Simulation summary

At the r2SCAN with HSE06 band edges level, a fluorine-for-selenium substitution in Cu<sub>3</sub>PSe<sub>3</sub>S in No. 8 (4b lattice site, (x, y, z) = (0.14, 0.26, 0.26), growth limit where this defect forms most easily) shows a defect formation energy at the valence band maximum (q = -1) of 1.95 eV.
At the r2SCAN with HSE06 band edges level, Ga on Si's site in MnAlSi in I4mm (in the growth that favours it most) shows a defect formation energy at the valence band maximum (q = 0) of 1.46 eV and a defect formation energy at the valence band maximum (q = -1) of 1.47 eV.
At the r2SCAN with HSE06 band edges level, antisite bismuth on the calcium sublattice in Ca<sub>2</sub>BiVO<sub>6</sub> in No. 36 (at the allowed chemical potentials that minimize its formation energy) shows a defect formation energy at the valence band maximum (q = +1) of -1.81 eV, a defect formation energy at the valence band maximum (q = 0) of 1.25 eV and a defect formation energy at the valence band maximum (q = -1) of 5.05 eV.
At the r2SCAN with HSE06 band edges level, a magnesium-for-thulium substitution in TmMoO<sub>4</sub>F in No. 12 (at the allowed chemical potentials that minimize its formation energy) (remark: further charges may be stable) shows a defect formation energy at the valence band maximum (q = 0) of 2.12 eV and a defect formation energy at the valence band maximum (q = -1) of 3.97 eV.
At the r2SCAN with HSE06 band edges level, F on S's site in Cu2HgGeSeS3 in Cm (site 4b at 0.35 0.28 0.22, in the growth that favours it most) shows a defect formation energy at the valence band maximum (q = +1) of 0.43 eV, a defect formation energy at the valence band maximum (q = 0) of 1.37 eV and a defect formation energy at the valence band maximum (q = -1) of 2.55 eV.
According to r2SCAN with HSE06 band edges, O vacancy in BaTa2O6 in P-31m (in the growth that favours it most) has a defect formation energy at the valence band maximum (q = +2) of -5.52 eV, a defect formation energy at the valence band maximum (q = +1) of -1.85 eV, a defect formation energy at the valence band maximum (q = 0) of 1.92 eV, a defect formation energy at the valence band maximum (q = -1) of 6.73 eV and a defect formation energy at the valence band maximum (q = -2) of 12.13 eV.
According to r2SCAN+rVV10 with HSE06 band edges, hydrogen in an interstitial position in WMoS<sub>4</sub> in No. 187 (at the allowed chemical potentials that minimize its formation energy) (remark: further charges may be stable) has a defect formation energy at the valence band maximum (q = +1) of 1.38 eV and a defect formation energy at the valence band maximum (q = 0) of 2.28 eV.
At the r2SCAN+rVV10 with HSE06 band edges level, a selenium monovacancy in Cd<sub>2</sub>SeS in No. 156 (at the allowed chemical potentials that minimize its formation energy) (remark: further charges may be stable) shows a defect formation energy at the valence band maximum (q = +2) of -0.42 eV, a defect formation energy at the valence band maximum (q = +1) of 0.81 eV and a defect formation energy at the valence band maximum (q = 0) of 1.06 eV.